Task: estimate the HSE06 on r2SCAN geometries result for an O atom (bonded to 1 In and 2 Ga; 2.76 Å from the defect) at interstitial H (charge -1; as H on metal; nearest metals Zn at 1.7 Å, In at 1.8 Å, Ga at 2.9 Å, Zn at 3.0 Å and In at 3.2 Å) in non-crystalline InGaZnO4 (remark: such values missed their lab check; a learned potential made the glass; usually not the lowest form at this charge; includes a lasting rearrangement of the glass).
Answer: NQCC C_Q for ¹⁷O 4.14 MHz